DFT results

When ScVRu2 in P4/mmm is calculated with r²SCAN, the scandium 3d density of states at the Fermi energy per eV per scandium atom is 0.12, the vanadium 3d density of states at the Fermi energy per eV per vanadium atom is 0.92 and the ruthenium 4d density of states at the Fermi energy per eV per ruthenium atom is 0.19.
We ran r²SCAN on Sc2Mg3Al3 in No. 6 and found that its scandium 3d density of states at the Fermi energy per eV per scandium atom is 0.95 and its aluminum 3p density of states at the Fermi energy per eV per aluminum atom is 0.39.
When Y3NS2 in No. 164 is calculated with r²SCAN, the yttrium 4d density of states at the Fermi energy per eV per yttrium atom is 0.54, the nitrogen 2p density of states at the Fermi energy per eV per nitrogen atom is 0.097 and the sulfur 3p density of states at the Fermi energy per eV per sulfur atom is 0.073.
When CaHf4Ir5 in P4/mmm is calculated with r²SCAN, the calcium 3d density of states at the Fermi energy per eV per calcium atom is 0.20, the hafnium 5d density of states at the Fermi energy per eV per hafnium atom is 0.45 and the iridium 5d density of states at the Fermi energy per eV per iridium atom is 0.57.
When MnPd5P in No. 123 is calculated with r²SCAN, the manganese 3d density of states at the Fermi energy per eV per manganese atom is 0.13, the palladium 4d density of states at the Fermi energy per eV per palladium atom is 0.15 and the phosphorus 3p density of states at the Fermi energy per eV per phosphorus atom is 0.30.
When ScHfGaGe3 in No. 38 is calculated with r²SCAN, the scandium 3d density of states at the Fermi energy per eV per scandium atom is 0.62, the hafnium 5d density of states at the Fermi energy per eV per hafnium atom is 0.55, the gallium 4s density of states at the Fermi energy per eV per gallium atom is 0.039, the gallium 4p density of states at the Fermi energy per eV per gallium atom is 0.28, the germanium 4s density of states at the Fermi energy per eV per germanium atom is 0.024 and the germanium 4p density of states at the Fermi energy per eV per germanium atom is 0.20.
We ran r²SCAN+rVV10 on niobium ditelluride (NbTe2) in No. 194 and found that its niobium 4d density of states at the Fermi energy per eV per niobium atom is 0.59, its tellurium 5s density of states at the Fermi energy per eV per tellurium atom is 0.007 and its tellurium 5p density of states at the Fermi energy per eV per tellurium atom is 0.14.
We ran r²SCAN on ScHf3Ge4 in Pm and found that its scandium 3d density of states at the Fermi energy per eV per scandium atom is 0.63, its hafnium 5d density of states at the Fermi energy per eV per hafnium atom is 0.67, its germanium 4s density of states at the Fermi energy per eV per germanium atom is 0.019 and its germanium 4p density of states at the Fermi energy per eV per germanium atom is 0.14.
We ran r²SCAN on LiScPdAl in No. 216 and found that its scandium 3d density of states at the Fermi energy per eV per scandium atom is 1.45, its palladium 4d density of states at the Fermi energy per eV per palladium atom is 0.26 and its aluminum 3p density of states at the Fermi energy per eV per aluminum atom is 0.97.
We ran r²SCAN on Ag2Zn in No. 164 and found that its silver 4d density of states at the Fermi energy per eV per silver atom is 0.039 and its zinc 3d density of states at the Fermi energy per eV per zinc atom is 0.005.
When La2In2Ge in No. 63 is calculated with r²SCAN, the lanthanum 5d density of states at the Fermi energy per eV per lanthanum atom is 0.72, the lanthanum 4f density of states at the Fermi energy per eV per lanthanum atom is 0.065, the indium 5s density of states at the Fermi energy per eV per indium atom is 0.021, the indium 5p density of states at the Fermi energy per eV per indium atom is 0.22, the germanium 4s density of states at the Fermi energy per eV per germanium atom is 0.005 and the germanium 4p density of states at the Fermi energy per eV per germanium atom is 0.12.
When PdAgZn2 in No. 123 is calculated with r²SCAN, the palladium 4d density of states at the Fermi energy per eV per palladium atom is 0.22, the silver 4d density of states at the Fermi energy per eV per silver atom is 0.041 and the zinc 3d density of states at the Fermi energy per eV per zinc atom is 0.006.
When Ti2Pd3Ag in No. 123 is calculated with r²SCAN, the titanium 3d density of states at the Fermi energy per eV per titanium atom is 1.65, the palladium 4d density of states at the Fermi energy per eV per palladium atom is 0.30 and the silver 4d density of states at the Fermi energy per eV per silver atom is 0.033.
We ran r²SCAN on ScFe6Al6 in No. 71 and found that its scandium 3d density of states at the Fermi energy per eV per scandium atom is 0.49, its iron 3d density of states at the Fermi energy per eV per iron atom is 0.56 and its aluminum 3p density of states at the Fermi energy per eV per aluminum atom is 0.22.
We ran r²SCAN on Rh2PtSn4 in No. 166 and found that its rhodium 4d density of states at the Fermi energy per eV per rhodium atom is 0.43, its platinum 5d density of states at the Fermi energy per eV per platinum atom is 0.21, its tin 5s density of states at the Fermi energy per eV per tin atom is 0.060 and its tin 5p density of states at the Fermi energy per eV per tin atom is 0.26.
We ran r²SCAN on ScMgSb in P4/nmm and found that its scandium 3d density of states at the Fermi energy per eV per scandium atom is 1.08, its antimony 5s density of states at the Fermi energy per eV per antimony atom is 0.010 and its antimony 5p density of states at the Fermi energy per eV per antimony atom is 0.18.